{"compound": "triclinic Bi2In7Sn", "space_group": "#2", "system": "119Sn Mössbauer effect", "method": "r2SCAN+rVV10", "isomer shift against CaSnO3 or SnO2 (Sn) [mm/s]": 2.74, "quadrupole splitting (Sn) [mm/s]": 0.53, "field gradient Vzz (Sn) [×10²¹ V/m²]": -5.90, "field gradient's asymmetry (Sn)": 0.74}
{"compound": "LaCu2InSn", "space_group": "P4/nmm", "system": "119Sn Mössbauer spectrum", "method": "DFT (r2SCAN)", "isomer shift against CaSnO3 or SnO2 (Sn) [mm/s]": 1.72, "quadrupole splitting (Sn) [mm/s]": -0.33, "field gradient Vzz (Sn) [×10²¹ V/m²]": 3.99, "field gradient's asymmetry (Sn)": 0.00}
{"compound": "monoclinic Au2PtSb2Sn2", "space_group": "#12", "system": "119Sn Mössbauer effect", "method": "DFT (r2SCAN)", "isomer shift against CaSnO3 or SnO2 (Sn) [mm/s]": 2.32, "quadrupole splitting (Sn) [mm/s]": -1.38, "field gradient Vzz (Sn) [×10²¹ V/m²]": 16.7, "field gradient's asymmetry (Sn)": 0.04}
{"compound": "hexagonal SiSn2Sr6", "space_group": "#189", "system": "119Sn Mössbauer effect", "method": "DFT (r2SCAN)", "isomer shift against CaSnO3 or SnO2 (Sn) [mm/s]": 1.84, "quadrupole splitting (Sn) [mm/s]": -0.31, "field gradient Vzz (Sn) [×10²¹ V/m²]": 3.79, "field gradient's asymmetry (Sn)": 0.00}